| Formula | Space group | System | Method | Result |
|---|---|---|---|---|
| PbGeTe4 | I422 | - | OFR2 | V/N 30.0 Å3/atom |
| CoMn | #221 | +3.6% biaxial strain in the (110) plane, other dimensions held | optB88-vdW | density of states within about 0.2 eV of the Fermi energy 0.931 states/eV per atom; average Fermi velocity 3.162 10⁵ m/s; near-E$_{F}$ spin polarization 80.57 %; maximum site-projected spin moment 2.916 μB; energy relative to the unstrained structure 38.40 meV atom⁻¹; mean biaxial stress (tension positive) 13.69 GPa |
| MoAu3 | P63/mmc | - | DFT (PBEsol) | bulk modulus 198 GPa |
| Sn$_{3}$TiS$_{3}$Se$_{5}$ | #156 | - | r²SCAN+rVV10 | a 3.708 Å; c lattice constant 24.36 Å; crystallographic density D$_{x}$ 5.124 g/cm3; average nearest-neighbor distance 2.608 Å |